ZrB<sub>2</sub> (space group P6/mmm), antimony at the zirconium position by PBEsol on r²SCAN geometries (remark: not checked against measurements; may not be converged with the cell's size) => Sb impurity formation energy, referenced to bulk Sb and bulk Zr 7.37 eV
AuAl<sub>2</sub> (space group Fm-3m), magnesium at the gold position by optB86b-vdW on r²SCAN geometries (remark: not checked against measurements) => Mg impurity formation energy, referenced to bulk Mg and bulk Au 2.93 eV
Ta<sub>2</sub>N (space group P-31m), germanium at an interstitial site by optB86b-vdW on r²SCAN geometries (remark: not checked against measurements; a lower, disordered structure isn't counted; it pushes an atom of N off its site) => heat of solution of Ge from bulk germanium 5.14 eV
RhSi (space group Pnma), ruthenium at the silicon position by PBEsol on r²SCAN geometries (remark: not checked against measurements) => Ru impurity formation energy, referenced to bulk Ru and bulk Si 4.19 eV
an extra Ti atom in amorphous AlN, charge +2, Fermi level at mid-gap, mean over cells' lowest sites by r2SCAN meta-GGA (remark: not checked against measurements; a learned potential made the glass) => insertion energy relative to bulk Ti 0.40 eV, solution energy relative to a free Ti atom -4.24 eV
CoSi2 (space group Fm-3m), Nb on Co's site, rich limits set by the pure elements or spontaneous vacancies, ignoring other compounds by PBEsol on r²SCAN geometries (remark: not checked against measurements) => defect formation energy of dissolved Nb, Co-rich chemical potentials, bulk Nb reference 2.90 eV, defect formation energy of dissolved Nb, Si-rich chemical potentials, bulk Nb reference 1.17 eV
titanium interstitial in hydrogenated silicon nitride glass (SiN:H), 20 at.% hydrogen, charge q = +1, E<sub>F</sub> − E<sub>VBM</sub> = E<sub>g</sub>/2, mean of the per-cell minimum-energy sites by r2SCAN meta-GGA (remark: not checked against measurements; the glass is a bond-switching model) => insertion energy relative to bulk Ti -0.53 eV, solution energy relative to a free Ti atom -5.18 eV
ZrSi2 (space group Cmcm), Os on Zr's site, rich limits set by the pure elements or spontaneous vacancies, ignoring other compounds by RPBE on r²SCAN geometries (remark: not checked against measurements) => defect formation energy of dissolved Os, Zr-rich chemical potentials, bulk Os reference 2.95 eV, defect formation energy of dissolved Os, Si-rich chemical potentials, bulk Os reference 1.29 eV
amorphous GeSe2, one triplet O2 molecule, at one cell's lowest site, centred 3.61 Å from the nearest atom of the undisturbed glass, closest contact O to Se 3.49 Å by r²SCAN on r²SCAN+rVV10 geometries (remark: not checked against measurements; a learned potential made the glass; the search can miss sites where the gas takes an electron or reacts) => solution energy E<sub>sol</sub> (gas-phase reference, negative = bound) -0.08 eV
IrAl (space group Pm-3m), lanthanum at the aluminum position by PBEsol on r²SCAN geometries (remark: not checked against measurements) => La impurity formation energy, referenced to bulk La and bulk Al 4.04 eV
Ta<sub>5</sub>N<sub>6</sub> (space group P6<sub>3</sub>/mcm), osmium at the tantalum position, most stable of the symmetry-inequivalent sites by optB86b-vdW on r²SCAN geometries (remark: not checked against measurements) => Os impurity formation energy, referenced to bulk Os and bulk Ta 3.81 eV
an extra Ge atom in amorphous SiOCN with 11% H, charge +2, Fermi level at mid-gap, mean over cells' lowest sites by HSE06 on r²SCAN geometries (remark: not checked against measurements; the glass is a bond-switching model) => solution energy relative to a free Ge atom -0.23 eV
RuAl (space group Pm-3m), beryllium at the aluminum position by r2SCAN meta-GGA (remark: not checked against measurements) => Be impurity formation energy, referenced to bulk Be and bulk Al 1.52 eV
MgSiO<sub>3</sub> in non-crystalline form, one Ne atom, most favorable site in one cell, center to nearest glass atom 2.33 Å before insertion, shortest contact after insertion 2.54 Å for Ne–O by rev-vdW-DF2 on r²SCAN+rVV10 geometries (remark: not checked against measurements; a learned potential made the glass) => solution energy E<sub>sol</sub> (gas-phase reference, negative = bound) 0.25 eV
cobalt interstitial in amorphous Sc<sub>2</sub>O<sub>3</sub>, charge q = +2, E<sub>F</sub> − E<sub>VBM</sub> = E<sub>g</sub>/2, mean of the per-cell minimum-energy sites by HSE06 on r²SCAN geometries (remark: not checked against measurements; a learned potential made the glass) => solution energy relative to a free Co atom -3.45 eV
ZrN (space group Fm-3m), Cr on Zr's site by RPBE on r²SCAN geometries (remark: not checked against measurements) => Cr impurity formation energy, referenced to bulk Cr and bulk Zr 3.16 eV